Simulation summary

Formula, Symmetry, System, Method, Remark, Electron effective mass [mₑ]
Ga₂BN₃, "Imm2, no. 44", at 10 GPa, BLYP, -, 0.33
potassium pentafluoromanganate(III) (K₂MnF₅), "P4/mmm, no. 123", -, rSCAN, not the ground state; doubtful: the gap is so narrow that the bands may be inverted, 3.22
As4SO7, P-1, -, r2SCAN+D3(BJ), -, 1.07
Ag3LaGa2O6, C2/m, +2% uniaxial strain along [100], GGA-PBEsol, -, 0.40
PbCdSe₂, "Pmc2₁, no. 26", -, MN15-L, -, 0.46
chalcopyrite silver gallium sulfide, "I4̄2d, no. 122", -, r²SCAN, -, 0.18
H4GeNI3, R3, -, OFR2, -, 0.61
RbKLiP, "P2₁/m, no. 11", -, MVS, -, 0.26
K₃TaSe₃Te, "Cmc2₁, no. 36", -, r²SCAN, -, 1.08
Ga₂STe₂, "C2/m, no. 12", +2.4% shear strain between [001] and [010], rev-vdW-DF2, -, 0.28
TaNbO₅, "Pm, no. 6", -, LDA, doubtful, 0.52
AlSiO₃, "P3̄1m, no. 162", "+1.5% biaxial strain in the (0001) plane, other dimensions held", GGA-PBEsol, -, 0.45
PbBiSbTe₄, "P2₁/m, no. 11", -, r2SCAN+rVV10, -, 0.14
CB₄Cl₆O, "R3m, no. 160", at 1.5 GPa, r2SCAN+D3(BJ), doubtful: two programs disagree under rVV10, 1.83
cubic PbHfO3, Pm-3m, -, LDA (VWN), -, 0.26
Nb₂Co₂GaBi, "I4̄2d, no. 122", -, GGA-PBEsol, doubtful, 0.27